{"formula": "amorphous InGaZnO4 quenched at 270 K/ps", "case": "Ga atom (bonded to 4 O; 3.53 Å from the defect) at an O vacancy (charge +2; the missing O was bonded to 2 In, 1 Ga and 1 Zn; nearest metals In at 2.3 Å, Zn at 2.5 Å, In at 3.0 Å, Ga at 3.3 Å and Ga at 3.4 Å)", "xc": "LAK on r2SCAN geometries", "remark": "such values missed their lab check; a learned potential made the glass; includes a lasting rearrangement of the glass", "C_Q(⁷¹Ga) [MHz]": 13.8}